First-principles data

Formula  Symmetry  System  Functional  Remark  Result
hexagonal lanthanum oxide  P6/mmm  neutral O vacancy, +2% biaxial (0001) strain, 30-atom supercell, La-rich conditions  PET-OMat-S (machine-learned potential)  -  formation enthalpy 0.5 eV
cubic cerium hexaboride(111) surface  Pm-3m  thickness t = 4.7 Å  r2SCAN  -  largest atomic spin magnetic moment 0.894 μ_B
monoclinic cobalt palladium silicide CoPdSi2(100) surface  P2_1  thickness t = 13.8 Å  PW91  -  density of electronic states g(E) within roughly 0.2 eV on either side of the Fermi level 0.476 states/eV per atom
trigonal S2SeTeW2  P3m1  neutral S self-interstitial, 24-atom cell, μi = μi(pure element)  optB88-vdW  doubtful: it includes the strain energy of another functional's geometry  formation enthalpy 1.1 eV